Formula  Space group  System  Functional  Volume [Å³ per atom]
Ag2MgSiS4  I-42m  -  DFT (r2SCAN)  21.7
Cd8Zn3PtTe12  P1  non-spin-polarized  r2SCAN+rVV10  31.9
BiIn2Te3  Immm  -  DFT (r2SCAN)  32.1
Nb2NiSi2  C2/m  -  DFT (r2SCAN)  14.2
NbVMo2B4  Amm2  -  DFT (r2SCAN)  10.3
BiSbTe3  R3m  -  optB86b-vdW  33.7
Sc2N  P-3m1  -  DFT (r2SCAN)  16.1
CuPt-ordered GaAs0.5P0.5  -  -  hybrid DFT (HSE06)  21.6
Tl2Sn2S3  C2/c  -  r2SCAN+rVV10  27.3
Sc3SeS3  I4132  -  DFT (r2SCAN)  21.1
Nb5ZnSb2  I4/mcm  -  DFT (r2SCAN)  18.2
LaYAu3  P4/nmm  -  DFT (r2SCAN)  23.4